formula & space group & method & energy per atom referenced to the Fm$\bar{3}$m structure [meV atom⁻¹] \\
\hline
Ba$_2$AuP & R$\bar{3}$m & r2SCAN meta-GGA & 9.16 \\